With Boltzmann equation in r²SCAN, we obtain for ordered Hg0.5Zn0.5Te (I-42d, #122) (temperature: 300) an orientation-averaged phonon thermal conductivity at 300 K from r²SCAN Boltzmann transport calculations of 1.07 W/m-K, a lowest principal lattice thermal conductivity at 300 K from the phonon Boltzmann equation with r2SCAN force constants of 1.03 W/m-K, a ratio of maximum to minimum directional lattice thermal conductivity at 300 K from the Boltzmann transport equation with the r2SCAN functional of 1.11, a mean fractional phonon linewidth at T = 300 K from r²SCAN Boltzmann transport calculations of 3.98 % and a relative coherence contribution to the lattice thermal conductivity at 300 K (BTE, r2SCAN) of 7.90 %. Calculations on VSi2N4 (P6_3/mmc, #194) with r²SCAN+rVV10 yield a ΔH_f of -1.2 eV per atom. With r2SCAN meta-GGA, we obtain for Mg2PbN(10-14) surface (R-3m, #166) a surface energy per unit area of 0.7 J/m^2. With r²SCAN's bands fitted to HSE06's (with spin-orbit coupling), we obtain for ordered Mg0.125Cd0.875Te2 (P-4, #81) a band gap used in the calculation (HSE06 with spin-orbit coupling) of 1.28 eV. With r2SCAN meta-GGA, we obtain for Sc5Sb4Se (I4/m, #87) a shear modulus of elasticity of 45 GPa and an E of 112 GPa. With r2SCAN meta-GGA, we obtain for CuAl3SiAs4Te (P1) a r2SCAN electronic dielectric constant of 10.11. With Boltzmann equation in r²SCAN+U, we obtain for Ni5O7 (C2/m, #12) (temperature: 300) (remark: without scattering by spins) an average lattice thermal conductivity at 300 K from the Boltzmann transport equation with r2SCAN+U of 17.77 W/m-K, a smallest principal value of the r2SCAN+U lattice thermal conductivity tensor at 300 K of 9.35 W/m-K and a lattice thermal conductivity anisotropy κ_max/κ_min at 300 K (r2SCAN+U) of 3.2. With r2SCAN meta-GGA, we obtain for V2C (Pnma) a shear modulus of elasticity of 133 GPa and an E of 339 GPa. With r2SCAN meta-GGA, we obtain for the (0001) surface of Na3In2Hf4N8F (P3m1) (remark: may be polar) a surface energy per unit area of 1.1 J/m^2. Calculations on AgHg3Cl3 (P4/mmm, #123) with HSEsol yield an ε_inf of 6.17, a lowest zone-center optical phonon frequency of 12 1/cm and a highest zone-centre vibrational frequency including the LO shift of 288 1/cm. Calculations on Sm5TaMoO12 (C2, #5) with r2SCAN meta-GGA yield an ε_inf of 4.46, a minimum optical vibrational frequency of 74 1/cm, a highest zone-centre vibrational frequency including the LO shift of 774 1/cm, a maximum principal refractive index n_max of 2.20 and a largest principal Born effective charge of Ta of 6.75 e. Calculations on InSbO4 (I4_1md, #109) (temperature: 300) with Boltzmann equation in PET-MAD, on a structure that the potential relaxed and DFT didn't yield a MLIP-BTE ⟨κ_lat⟩ at 300 K of 16.96 W/m-K, a maximum directional lattice thermal conductivity κ_lat at T = 300 K (BTE with MLIP force constants) of 23.02 W/m-K, a min. principal κ_L (300 K, BTE, MLIP) of 13.93 W/m-K, a ratio of largest to smallest principal lattice thermal conductivity at 300 K from the phonon Boltzmann equation with a machine-learnt potential of 1.65, a direction-averaged LTC in the isotopically pure limit at 300 K (MLP-based phonon BTE) of 17.02 W/m-K and a mean frequency-normalised phonon linewidth at 300 K from MLIP-based Boltzmann transport of 1.06 %. Calculations on Sc3S4(0001) surface (R-3m, #166) with r2SCAN meta-GGA yield a surface energy per unit area of 0.0 J/m^2. Calculations on Sc25Pt4Au21Sn21Sb4 (R3m, #160) with r²SCAN+rVV10 yield a r2SCAN Boltzmann-transport lattice thermal conductivity κ_l along the best-conducting direction at 300 K of 8.83 W/m-K. Calculations on Na2SbAsSeS3 (P1, #1) with r²SCAN+rVV10 yield a net spin moment of 0.0 μB/atom. With r²SCAN+rVV10, we obtain for ThCu2P2 (P-3m1) a shear modulus of elasticity of 40 GPa and an E of 108 GPa. Calculations on Hf3Si (P4_2/n, #86) with r2SCAN meta-GGA yield a ρ of 11.82 g/cm3, an E_hull (compound itself excluded from the hull) of 39 meV/atom, a cohesive energy (E_coh) of 6.49 eV per atom and a DOS at the Fermi level of 0.78 per eV per atom. With r2SCAN meta-GGA, we obtain for Mn4BeB3 (Imm2, #44) a net spin moment of 1.1 μB/atom. Calculations on ScIn3S6(21-31) surface (P-31c, #163) with r2SCAN meta-GGA yield a surface energy per unit area of 0.3 J/m^2. With r²SCAN+rVV10, we obtain for Os3P3Te2Se (P2_1/c, #14) a mean atomic volume of 18 Å3/atom. With r²SCAN+rVV10, we obtain for Hg4Ga2Te6IBr (Cm, #8) a mean atomic volume of 34 Å3/atom. With r²SCAN+DMFT at 600 K with no U on the anions and a fixed double counting, paramagnetic, we obtain for TiNbO4 (I41md) (double counting: fixed, bands: r2scan, kelvin: 600, wavelength: 5000) an energy of the lowest-lying plasmon mode within DMFT (polarisation-averaged or polarised along the best-conducting direction) of 1.64 eV. Calculations on W2Tc5Ge2 (P3m1) with DFT (PBEsol) yield an incompressibility of 289 GPa. With HSEsol, we obtain for La2BeO4 (P2_1/c, #14) a calculated VBM–CBM gap of 5.5 eV.